Computed values

Within RPBE on rescaled r²SCAN geometries, a free-standing 0.47 nm diameter [010] nanowire of IrSi (space group Pnma) (4 atoms per repeat, as Ir2Si2, 300 K, current along the wire) (remark: not checked against measurements) is found to have a Sharvin conductance at a Fermi-level offset of -0.2 eV of 1.03 G₀, a Sharvin conductance at a Fermi-level offset of -0.1 eV of 1.02 G₀, a Sharvin conductance at a Fermi-level offset of +0.1 eV of 1.97 G₀ and a Sharvin conductance at a Fermi-level offset of +0.2 eV of 2.01 G₀. An isolated [111] wire in vacuum, 0.81 nm in diameter, of rhodium aluminide (space group Pm-3m, #221) (longitudinal transport at 300 K, one 20-atom Al10Rh10 unit per period) was studied in DFT-r2SCAN (remark: not checked against measurements), where its Sharvin conductance at a Fermi-level offset of -0.2 eV equals 3.73 G₀, its Sharvin conductance at a Fermi-level offset of -0.1 eV equals 3.83 G₀, its Sharvin conductance at a Fermi-level offset of +0.1 eV equals 3.39 G₀ and its Sharvin conductance at a Fermi-level offset of +0.2 eV equals 4.93 G₀. An isolated [2-1-10] wire in vacuum, 1.27 nm in diameter, of cobalt (space group P63/mmc, #194) (30 atoms/cell, 300 K, I ∥ wire axis) was studied in DFT-PBEsol (remark: not checked against measurements; a lower magnetic state may have been missed; the k-mesh may miscount a channel), where its conductance in the ballistic limit equals 21.0 G₀, its Sharvin conductance per unit cross section GSh/A equals 1.29 ×10¹⁵ S/m², its ballistic G/A as a fraction of the bulk value equals 1.16, its conductivity ratio σ/σ_bulk assuming equal, constant relaxation times equals 1.11 and its majority-spin fraction of the ballistic conductance equals 41 %. An isolated [100] wire in vacuum, 1.25 nm in diameter, of platinum (space group Fm-3m, #225) (32 atoms/cell, 300 K, I ∥ wire axis) was studied in r²SCAN on rescaled PBEsol geometries (remark: not checked against measurements), where its Sharvin conductance at a Fermi-level offset of -0.2 eV equals 15.1 G₀, its Sharvin conductance at a Fermi-level offset of -0.1 eV equals 15.5 G₀, its Sharvin conductance at a Fermi-level offset of +0.1 eV equals 18.6 G₀ and its Sharvin conductance at a Fermi-level offset of +0.2 eV equals 15.7 G₀. Within DFT-r2SCAN, a free-standing 1.56 nm diameter [100] nanowire of Au (space group Fm-3m) (45 atoms per repeat, 300 K, current along the wire) (remark: not checked against measurements) is found to have a Sharvin conductance at a Fermi-level offset of -0.2 eV of 19.7 G₀, a Sharvin conductance at a Fermi-level offset of -0.1 eV of 18.7 G₀, a Sharvin conductance at a Fermi-level offset of +0.1 eV of 20.2 G₀ and a Sharvin conductance at a Fermi-level offset of +0.2 eV of 18.2 G₀. Within r²SCAN on rescaled PBEsol geometries, an isolated [100] wire in vacuum, 1.27 nm in diameter, of cobalt aluminide (space group Pm-3m, #221) (longitudinal transport at 300 K, one 32-atom Al16Co16 unit per period) (remark: not checked against measurements; another spin state competes) is found to have a Sharvin conductance at a Fermi-level offset of -0.2 eV of 9.11 G₀, a Sharvin conductance at a Fermi-level offset of -0.1 eV of 9.06 G₀, a Sharvin conductance at a Fermi-level offset of +0.1 eV of 11.9 G₀ and a Sharvin conductance at a Fermi-level offset of +0.2 eV of 11.5 G₀. Within DFT-r2SCAN, an isolated [001] wire in vacuum, 0.44 nm in diameter, of molybdenum disilicide (space group I4/mmm, #139) (longitudinal transport at 300 K, one 9-atom Mo3Si6 unit per period) (remark: not checked against measurements; partly reconstructed from the ideal cut; magnetic here, unlike the bulk, perhaps spuriously; another spin state competes) is found to have a Sharvin conductance at a Fermi-level offset of -0.2 eV of 1.54 G₀, a Sharvin conductance at a Fermi-level offset of -0.1 eV of 1.50 G₀, a Sharvin conductance at a Fermi-level offset of +0.1 eV of 1.63 G₀ and a Sharvin conductance at a Fermi-level offset of +0.2 eV of 1.79 G₀. Within PBEsol + non-self-consistent spin-orbit coupling on rescaled r²SCAN geometries, a free-standing 0.65 nm diameter [110] nanowire of TaP (space group I41md) (10 atoms per repeat, as Ta5P5, 300 K, current along the wire) (remark: not checked against measurements; partly reconstructed from the ideal cut) is found to have a conductance in the ballistic limit of 3.32 G₀, a Sharvin conductance per unit cross section GSh/A of 0.777 ×10¹⁵ S/m², a ballistic G/A as a fraction of the bulk value of 20.4 and a conductivity ratio σ/σ_bulk assuming equal, constant relaxation times of 22.4. Within PBEsol on rescaled r²SCAN geometries, a free-standing 0.44 nm diameter [110] nanowire of RhSi (space group P213) (8 atoms per repeat, as Rh4Si4, 300 K, current along the wire) (remark: not checked against measurements; partly reconstructed from the ideal cut) is found to have a Sharvin conductance at a Fermi-level offset of -0.2 eV of 1.10 G₀, a Sharvin conductance at a Fermi-level offset of -0.1 eV of 1.21 G₀, a Sharvin conductance at a Fermi-level offset of +0.1 eV of 1.01 G₀ and a Sharvin conductance at a Fermi-level offset of +0.2 eV of 0.984 G₀. A free-standing 0.62 nm diameter [001] nanowire of PtSi (space group Pnma) (12 atoms per repeat, as Pt6Si6, 300 K, current along the wire) was studied in DFT-r2SCAN (remark: not checked against measurements; partly reconstructed from the ideal cut), where its Sharvin conductance at a Fermi-level offset of -0.2 eV equals 1.22 G₀, its Sharvin conductance at a Fermi-level offset of -0.1 eV equals 0.747 G₀, its Sharvin conductance at a Fermi-level offset of +0.1 eV equals 0.780 G₀ and its Sharvin conductance at a Fermi-level offset of +0.2 eV equals 1.32 G₀. An isolated [100] wire in vacuum, 1.29 nm in diameter, of nickel monoaluminide (space group Pm-3m, #221) (longitudinal transport at 300 K, one 32-atom Al16Ni16 unit per period) was studied in DFT-r2SCAN (remark: not checked against measurements), where its Sharvin conductance at a Fermi-level offset of -0.2 eV equals 16.8 G₀, its Sharvin conductance at a Fermi-level offset of -0.1 eV equals 16.7 G₀, its Sharvin conductance at a Fermi-level offset of +0.1 eV equals 13.5 G₀ and its Sharvin conductance at a Fermi-level offset of +0.2 eV equals 13.7 G₀. Within PBEsol on rescaled r²SCAN geometries, an isolated [100] wire in vacuum, 1.19 nm in diameter, of nickel monosilicide (space group Pnma, #62) (longitudinal transport at 300 K, one 48-atom Ni24Si24 unit per period) (remark: not checked against measurements) is found to have a conductance in the ballistic limit of 4.41 G₀, a Sharvin conductance per unit cross section GSh/A of 0.307 ×10¹⁵ S/m², a ballistic G/A as a fraction of the bulk value of 0.470 and a conductivity ratio σ/σ_bulk assuming equal, constant relaxation times of 0.196. An isolated [100] wire in vacuum, 1.27 nm in diameter, of tungsten (space group Im-3m, #229) (25 atoms/cell, 300 K, I ∥ wire axis) was studied in PBEsol on rescaled r²SCAN geometries (remark: not checked against measurements), where its Sharvin conductance at a Fermi-level offset of -0.2 eV equals 19.0 G₀, its Sharvin conductance at a Fermi-level offset of -0.1 eV equals 21.6 G₀, its Sharvin conductance at a Fermi-level offset of +0.1 eV equals 17.1 G₀ and its Sharvin conductance at a Fermi-level offset of +0.2 eV equals 18.1 G₀. Within PBEsol on rescaled r²SCAN geometries, a free-standing 1.72 nm diameter [001] nanowire of CuAl2 (space group I4/mcm) (78 atoms per repeat, as Al52Cu26, 300 K, current along the wire) (remark: not checked against measurements; the k-mesh may miscount a channel) is found to have a Sharvin conductance at a Fermi-level offset of -0.2 eV of 13.9 G₀, a Sharvin conductance at a Fermi-level offset of -0.1 eV of 12.3 G₀, a Sharvin conductance at a Fermi-level offset of +0.1 eV of 12.9 G₀ and a Sharvin conductance at a Fermi-level offset of +0.2 eV of 12.1 G₀. Within DFT-r2SCAN, an isolated [100] wire in vacuum, 1.52 nm in diameter, of niobium metal (space group Im-3m, #229) (33 atoms/cell, 300 K, I ∥ wire axis) (remark: not checked against measurements; magnetic here, unlike the bulk, perhaps spuriously; functionals differ widely on its moments; its moments gain little, and may vanish with more k-points; the k-mesh may miscount a channel) is found to have a Sharvin conductance at a Fermi-level offset of -0.2 eV of 28.0 G₀, a Sharvin conductance at a Fermi-level offset of -0.1 eV of 26.2 G₀, a Sharvin conductance at a Fermi-level offset of +0.1 eV of 23.5 G₀ and a Sharvin conductance at a Fermi-level offset of +0.2 eV of 23.8 G₀. A free-standing 0.45 nm diameter [10-10] nanowire of NbSi2 (space group P6222) (9 atoms per repeat, as Nb3Si6, 300 K, current along the wire) was studied in PBEsol on rescaled r²SCAN geometries (remark: not checked against measurements; partly reconstructed from the ideal cut; very sensitive to the Fermi level), where its conductance in the ballistic limit equals 1.47 G₀, its Sharvin conductance per unit cross section GSh/A equals 0.726 ×10¹⁵ S/m², its ballistic G/A as a fraction of the bulk value equals 2.08 and its conductivity ratio σ/σ_bulk assuming equal, constant relaxation times equals 3.19. An isolated [100] wire in vacuum, 0.46 nm in diameter, of tungsten disilicide (space group I4/mmm, #139) (longitudinal transport at 300 K, one 4-atom W2Si2 unit per period) was studied in DFT-r2SCAN (remark: not checked against measurements; the relaxation wasn't fully converged; magnetic here, unlike the bulk, perhaps spuriously; functionals differ widely on its moments), where its conductance in the ballistic limit equals 2.01 G₀, its Sharvin conductance per unit cross section GSh/A equals 0.930 ×10¹⁵ S/m², its ballistic G/A as a fraction of the bulk value equals 7.22, its conductivity ratio σ/σ_bulk assuming equal, constant relaxation times equals 10.3 and its majority-spin fraction of the ballistic conductance equals 25 %. An isolated [111] wire in vacuum, 0.78 nm in diameter, of scandium trialuminide (space group Pm-3m, #221) (longitudinal transport at 300 K, one 20-atom Al15Sc5 unit per period) was studied in RPBE on rescaled r²SCAN geometries (remark: not checked against measurements; run without spin, though it may be magnetic), where its Sharvin conductance at a Fermi-level offset of -0.2 eV equals 2.29 G₀, its Sharvin conductance at a Fermi-level offset of -0.1 eV equals 1.59 G₀, its Sharvin conductance at a Fermi-level offset of +0.1 eV equals 1.88 G₀ and its Sharvin conductance at a Fermi-level offset of +0.2 eV equals 1.56 G₀. An isolated [2-1-10] wire in vacuum, 0.58 nm in diameter, of molybdenum phosphide (space group P-6m2, #187) (longitudinal transport at 300 K, one 6-atom Mo3P3 unit per period) was studied in DFT-r2SCAN (remark: not checked against measurements; magnetic here, unlike the bulk, perhaps spuriously; functionals differ widely on its moments; its moments gain little, and may vanish with more k-points; another spin state competes), where its Sharvin conductance at a Fermi-level offset of -0.2 eV equals 2.70 G₀, its Sharvin conductance at a Fermi-level offset of -0.1 eV equals 2.99 G₀, its Sharvin conductance at a Fermi-level offset of +0.1 eV equals 2.88 G₀ and its Sharvin conductance at a Fermi-level offset of +0.2 eV equals 1.90 G₀. Within RPBE on rescaled r²SCAN geometries, an isolated [110] wire in vacuum, 0.55 nm in diameter, of ruthenium monosilicide (space group Pm-3m, #221) (longitudinal transport at 300 K, one 8-atom Ru4Si4 unit per period) (remark: not checked against measurements) is found to have a conductance in the ballistic limit of 2.74 G₀, a Sharvin conductance per unit cross section GSh/A of 0.864 ×10¹⁵ S/m², a ballistic G/A as a fraction of the bulk value of 1.96, a conductivity ratio σ/σ_bulk assuming equal, constant relaxation times of 0.824 and a majority-spin fraction of the ballistic conductance of 48 %. Within RPBE on rescaled r²SCAN geometries, a free-standing 0.82 nm diameter [100] nanowire of RuAl (space group Pm-3m) (12 atoms per repeat, as Al6Ru6, 300 K, current along the wire) (remark: not checked against measurements; functionals differ widely on its moments) is found to have a Sharvin conductance at a Fermi-level offset of -0.2 eV of 9.48 G₀, a Sharvin conductance at a Fermi-level offset of -0.1 eV of 8.86 G₀, a Sharvin conductance at a Fermi-level offset of +0.1 eV of 8.21 G₀ and a Sharvin conductance at a Fermi-level offset of +0.2 eV of 8.17 G₀. A free-standing 1.32 nm diameter [010] nanowire of TiSi2 (space group Fddd) (with a the shortest axis and c the longest, 81 atoms per repeat, as Ti27Si54, 300 K, current along the wire) was studied in DFT-r2SCAN (remark: not checked against measurements; partly reconstructed from the ideal cut; the k-mesh may miscount a channel), where its Sharvin conductance at a Fermi-level offset of -0.2 eV equals 4.10 G₀, its Sharvin conductance at a Fermi-level offset of -0.1 eV equals 4.04 G₀, its Sharvin conductance at a Fermi-level offset of +0.1 eV equals 5.76 G₀ and its Sharvin conductance at a Fermi-level offset of +0.2 eV equals 5.77 G₀. An isolated [100] wire in vacuum, 1.06 nm in diameter, of elemental silver (space group Fm-3m, #225) (21 atoms/cell, 300 K, I ∥ wire axis) was studied in PBEsol on rescaled r²SCAN geometries (remark: not checked against measurements), where its Sharvin conductance at a Fermi-level offset of -0.2 eV equals 9.14 G₀, its Sharvin conductance at a Fermi-level offset of -0.1 eV equals 9.91 G₀, its Sharvin conductance at a Fermi-level offset of +0.1 eV equals 8.49 G₀ and its Sharvin conductance at a Fermi-level offset of +0.2 eV equals 7.91 G₀. Within RPBE on rescaled r²SCAN geometries, an isolated [111] wire in vacuum, 0.8 nm in diameter, of rhodium metal (space group Fm-3m, #225) (24 atoms/cell, 300 K, I ∥ wire axis) (remark: not checked against measurements) is found to have a conductance in the ballistic limit of 4.70 G₀, a Sharvin conductance per unit cross section GSh/A of 0.709 ×10¹⁵ S/m², a ballistic G/A as a fraction of the bulk value of 0.328, a conductivity ratio σ/σ_bulk assuming equal, constant relaxation times of 0.0982 and a majority-spin fraction of the ballistic conductance of 63 %.